{"formula": "BaFe2HfO6", "sg": "P4/mmm", "case": "at the lattice parameters of BaAl2HfO6", "xc": "PBE", "mean nearest-neighbour distance [Å]": 2.021, "average distance from the Fe site to its 6 nearest neighbors [Å]": 1.902}
{"formula": "MgHg3Zn2S6", "sg": "P3m1", "xc": "PBE", "atomic volume [Å3/atom]": 24.0}